- perovskite-phase BaZrO3, -2% biaxially strained (001) film, I4/mcm structure, pseudo-cubic axes a ≤ b, single-domain fixed-strain response at 0 K: r2SCAN+rVV10 with PBEsol's Born charges and ε∞ (remark: not checked against measurements) Tr(ε_static)/3 40.3, static dielectric constant perpendicular to the film 56.0, static dielectric constant ε0 in the a direction 32.5, static permittivity in the b direction 32.5, zero-frequency relative permittivity for E ∥ c 56.0
- t-phase HfO2 (P42/nmc) with 6.25% Ba (cation-site basis) and 3.12% compensating O vacancies (O-site basis), Hf30Ba2O62 SQS supercell, one configuration, matched to the polar phase's (001) plane at +2% biaxial strain, own lowest-energy orientation: r²SCAN (remark: the same calculation in r2SCAN+rVV10 missed its lab check; the tetragonal cell is distorted, and is tetragonal only on average) tr(ε^S)/3 (static, relative) 28.6, ε⊥ at constant strain (4-fold axis in-plane) 33.8, lowest principal static dielectric constant at constant strain 21.8, intermediate principal clamped static permittivity ε^S 29.3, largest eigenvalue of the static dielectric tensor at fixed strain 34.6
- polar orthorhombic (Pca21) ZrO2 with La on 6.25% of the cation sites and compensating vacancies on 1.56% of the O sites, (111) film, biaxial strain ε = +1%, one quasi-random cation arrangement in a Zr30La2O63 cell: r²SCAN (remark: not checked against measurements) tr(ε^S)/3 (static, relative) 28.9, εzz^S (static, z along the film normal) 28.2, ε∞ (mean) 4.98, εa at fixed strain (static, long axis) 23.5, εb at fixed strain (static) 30.2, static dielectric tensor component ε33 at fixed strain, with 3 along the polar axis c 32.8
- t-phase HfO2 (P42/nmc) with 6.25% Y (cation-site basis) and 1.56% compensating O vacancies (O-site basis), Hf30Y2O63 SQS supercell, one configuration, matched to the polar phase's (001) plane at +3% biaxial strain, own lowest-energy orientation: LDA (remark: the same calculation in r2SCAN+rVV10 missed its lab check; the tetragonal cell is distorted, and is tetragonal only on average) tr(ε^S)/3 (static, relative) 25.9, ε⊥ at constant strain (4-fold axis in-plane) 26.3, lowest principal static dielectric constant at constant strain 17.8, intermediate principal clamped static permittivity ε^S 26.2, largest eigenvalue of the static dielectric tensor at fixed strain 33.7